Within rev-vdW-DF2, Ti5NbAl6 in Immm, no. 71 (remark: doubtful: it includes the strain energy of another functional's geometry) is found to have a ΔHf of -0.41 eV per atom.
Within GGA-PBEsol, the (111) surface of Cs2PoI6 in Fm-3m (6.8 Å film) is found to have an E_surf of 0.06 J/m².
Within TM, a (100) surface slab of Pd4AgSn (~8 Å thick, indexed on the ordered crystal's axes, outermost Pd replaced by Ni) is found to have a DOS within ~0.2 eV of EF of 0.784 states/eV per atom, a spin polarization ratio near the Fermi energy of -27.30 % and a maximum site-projected spin moment of 0.474 μB.
Within GGA-PBEsol, Li substituting for Nb in WC-type NbN in P-6m2 (1 in 18) is found to have a DOS within ~0.4 eV of EF of 0.253 states/eV per atom.